Calculated properties

Crystal	Symmetry	Method	Lowest direct bandgap of the r²SCAN bands used as model input [eV]
NaSnI₃	R3c, No. 161	r2SCAN meta-GGA	1.64